{"formula": "clean (110) surface of tungsten", "case": "MoCl5 adsorbed on a full inhibitor layer of imidazole (bound by imidazole → C3H3N2* + ½ H2; 6.1 per nm²), 1.48 nm² surface unit cell", "xc": "r2SCAN+rVV10", "remark": "the adsorbed precursor is ionized, so this holds only at about one per cell", "nearest-neighbour distance from the molecule's Cl to inhibitor H [Å]": 2.39, "z-position of the precursor Mo relative to the top heavy atom of the undisturbed layer [Å]": 2.8, "adsorbate net charge from Bader analysis [e]": -1.09}
{"formula": "amorphous HfO2 with 6.7 OH per nm²", "case": "MoCl5 adsorbed on a full inhibitor layer of trimethoxy(propyl)silane (bound by Si(nPr)(OMe)3 + H* → SiC5H13O2* + CH4O; 2.5 per nm²), 1.19 nm² cell", "xc": "r2SCAN+rVV10", "remark": "one patch of a glass that a learned potential made", "nearest-neighbour distance from the molecule's Cl to inhibitor H [Å]": 2.79, "z-position of the precursor Mo relative to the top heavy atom of the undisturbed layer [Å]": 1.3, "adsorbate net charge from Bader analysis [e]": -0.25}
{"formula": "amorphous Al2O3 film surface with an areal OH density of 7.2/nm²", "case": "WOCl4 adsorbed on a full inhibitor layer of aniline (bound by aniline + OH* → C6H6N* + H2O; 4.5 per nm²), 1.11 nm² surface unit cell", "xc": "r2SCAN+rVV10", "remark": "one patch of a glass that a learned potential made; the slab has a lower form", "nearest-neighbour distance from the molecule's Cl to inhibitor H [Å]": 2.84, "z-position of the precursor W relative to the top heavy atom of the undisturbed layer [Å]": 2.1, "adsorbate net charge from Bader analysis [e]": -0.28}